Calculated properties

Compound & Symmetry & Theory & Result & expt. \\
\hline
NdNiO2 & P4/mmm & r2SCAN & calculated density 7.76 g/cm³; E$_{hull}$ (compound itself excluded from the hull) 167 meV per atom; density of states at the Fermi energy 0.16 per eV per atom & - \\
Ta$_{2}$HfO$_{7}$ & P6$_{3}$/m, hexagonal & r2SCAN+rVV10 & calculated density 8.67 g/cm³; E$_{hull}$ (compound itself excluded from the hull) 153 meV per atom; atomisation energy per atom 7.53 eV atom⁻¹ & - \\
ZrY$_{2}$GeTe$_{6}$ & Cm, monoclinic & r2SCAN+rVV10 & calculated density 5.65 g/cm³; E$_{hull}$ (compound itself excluded from the hull) 57 meV per atom; atomisation energy per atom 4.50 eV atom⁻¹ & - \\
NiFeSbAs & Pmn2$_{1}$, orthorhombic & r2SCAN & calculated density 8.12 g/cm³; E$_{hull}$ (compound itself excluded from the hull) 82 meV per atom; atomisation energy per atom 3.79 eV atom⁻¹; density of states at the Fermi energy 0.32 per eV per atom & - \\
ScLaSr$_{3}$N$_{4}$ & P2$_{1}$/c, monoclinic & r2SCAN & calculated density 4.80 g/cm³; E$_{hull}$ (compound itself excluded from the hull) 42 meV per atom; atomisation energy per atom 4.77 eV atom⁻¹ & - \\
Sc$_{2}$SrBa$_{2}$O$_{6}$ & I4/mmm, tetragonal & r2SCAN & calculated density 5.18 g/cm³; E$_{hull}$ (compound itself excluded from the hull) -5 meV per atom; atomisation energy per atom 6.18 eV atom⁻¹ & - \\
Cu2AgP2 & P21/c & r2SCAN+rVV10 & calculated density 6.67 g/cm³; E$_{hull}$ (compound itself excluded from the hull) 120 meV per atom; atomisation energy per atom 3.70 eV atom⁻¹; density of states at the Fermi energy 0.13 per eV per atom & - \\
L21 InMnAu$_{2}$ & - & PBEsol & calculated density 13.55 g/cm³; E$_{hull}$ (compound itself excluded from the hull) 89 meV per atom; density of states at the Fermi energy 0.42 per eV per atom & - \\
CoTe$_{2}$ & Pbca, orthorhombic & r2SCAN+rVV10 & calculated density 8.02 g/cm³; E$_{hull}$ (compound itself excluded from the hull) 16 meV per atom; atomisation energy per atom 3.51 eV atom⁻¹; density of states at the Fermi energy 0.23 per eV per atom & CoTe2 (marcasite, Pnnm): density = 8 g/cm³ (from X-ray cell), cohesive energy = 3.1 eV per atom (atomization enthalpy at 298 K, emf cell) \\
Pt$_{3}$NiCoMo$_{2}$ & C2/m, monoclinic & r2SCAN & calculated density 15.22 g/cm³; E$_{hull}$ (compound itself excluded from the hull) 25 meV per atom; atomisation energy per atom 5.63 eV atom⁻¹; density of states at the Fermi energy 0.68 per eV per atom & - \\
NaTiC$_{2}$N$_{4}$ & Pbcn, orthorhombic & r2SCAN & calculated density 2.65 g/cm³; E$_{hull}$ (compound itself excluded from the hull) 64 meV per atom; atomisation energy per atom 5.63 eV atom⁻¹ & - \\
Sn$_{2}$SrSe$_{5}$ & Cmcm, orthorhombic & r2SCAN & calculated density 5.56 g/cm³; E$_{hull}$ (compound itself excluded from the hull) 80 meV per atom; atomisation energy per atom 3.45 eV atom⁻¹ & - \\